DFT results

The (0001) surface of Ni5Sb4O15 in P-3 was studied in r2SCAN, where its Ead (intact H₂O, r2SCAN) equals -0.89 eV.
Within r2SCAN, the (11-20) facet of trigonal Sn₂Ni₂Li in P-3m1 is found to have an Ead (intact H₂O, r2SCAN) of -0.73 eV.
The (100) facet of cubic Ga₃Se₄ in P-43m was studied in r2SCAN, where its Ead (intact H₂O, r2SCAN) equals -0.69 eV.
The (101) facet of tetragonal Zn₃Pt₁₀Ni₂Ti in P4/mmm was studied in r2SCAN, where its Ead (intact H₂O, r2SCAN) equals -1.05 eV.
The (0001) surface of LaBi26MnSe18S3 in R3 was studied in r2SCAN, where its Ead (intact H₂O, r2SCAN) equals -0.63 eV.
The (010) facet of orthorhombic Ta₂SiB₃ in Cmcm was studied in r2SCAN, where its Ead (intact H₂O, r2SCAN) equals -0.26 eV.
Within r2SCAN, the (110) facet of orthorhombic Ga₂Pt₄Ni in Ibam is found to have an Ead (intact H₂O, r2SCAN) of -0.49 eV.
The (0001) surface of Hf3Au2N2 in R-3m was studied in r2SCAN, where its Ead (intact H₂O, r2SCAN) equals -0.30 eV.
Within r2SCAN, the (0001) facet of trigonal AuTi₂C in P-3m1 is found to have an Ead (intact H₂O, r2SCAN) of -0.25 eV.
The (114) surface of Fe2Co4Pt9Al in P4/mmm was studied in r2SCAN, where its Ead (intact H₂O, r2SCAN) equals -0.68 eV.
Within r2SCAN, the (001) facet of tetragonal In₃Zn₃As₄Te₂ in P-4m2 is found to have an Ead (intact H₂O, r2SCAN) of -0.68 eV.
The (0001) facet of trigonal Zr₅N₆ in P-3m1 was studied in r2SCAN, where its Ead (intact H₂O, r2SCAN) equals -0.49 eV.
The (100) facet of monoclinic Sn₂RhSr₄O₁₀ in P2₁/c was studied in r2SCAN, where its Ead (intact H₂O, r2SCAN) equals -1.07 eV.
The (110) facet of orthorhombic Ni₅Ge in Cmme was studied in r2SCAN, where its Ead (intact H₂O, r2SCAN) equals -0.48 eV.
Within r2SCAN, the (130) facet of orthorhombic AlHf₃N in Cmcm is found to have an Ead (intact H₂O, r2SCAN) of -1.03 eV.
Within r2SCAN, the (116) facet of tetragonal TlPd₇ in P4/mmm is found to have an Ead (intact H₂O, r2SCAN) of -0.51 eV.